Computed values

* Na4MgAu (I422), neutral Au vacancy, 24-atom cell, from the pure elements: PBE (remark: doubtful: it includes the strain energy of another functional's geometry) defect formation energy 1.46 eV